Q: What does HSE06 give for substitutional Zn on the Ti site (ZnTi) in antiferrodistortive strontium titanate (charge -1, spin 1/2, about C1 symmetry, nucleus: Ti with 6 O at 1.86 to 2.04 Å, 1.96 Å from the atom with the most spin) (remark: this charge is never the stable one; some of the distortion may be the host's own)?
A: The isotropic ⁴⁷Ti hyperfine coupling a is 4.41 MHz, the axial ⁴⁷Ti hyperfine coupling b (A∥ = a + 2b) is 0.21 MHz, the quadrupole coupling eQVzz/h of ⁴⁷Ti is 22.0 MHz, the field-gradient asymmetry η is 0.59, the net spin on the atom (in its Voronoi cell) is -0.036 electrons and the net s spin on the atom (in its PAW sphere) is -0.002 electrons.

Task: estimate the DD-PBE0 on HSE06 geometries result for substitutional Ta on the Ti site (TaTi) in rutile titanium dioxide (charge 0, spin 1/2, about C2v symmetry, nucleus: Ti with 6 O at 1.92 to 2.00 Å, 3.56 Å from the atom with the most spin, mean of 2 alike) (remark: hardly checked against measurements for such a metal; the defect's images may have set the spin's place; much of the isotropic part may be the PAW potential's error; the orbital term is left out, and may be large).
Answer: isotropic ⁴⁷Ti hyperfine coupling a -2.15 MHz